| formula | symmetry | case | theory | calculated smallest valence-to-conduction band gap at the same k-point [eV] |
|---|---|---|---|---|
| As2 Hg1 K2 Na2 | R-3m, rhombohedral | (11-20) surface, 10.6 Å slab | HSE06 | 1.190 |